Formula, Symmetry, Functional, Plasma frequency [eV], r.m.s. Fermi speed [×10⁵ m/s], Product of resistivity and mean free path [×10⁻¹⁶ Ω m²], Lowest free-carrier plasma energy [eV], "ωp,max [eV]", Product of resistivity and electron mean free path along the most favourable axis [×10⁻¹⁶ Ω m²]
MgPt₂Zn₂ intermetallic, C2/m, DFT (r2SCAN), 7.06, 9.50, 9.60, 6.72, 7.27, 8.56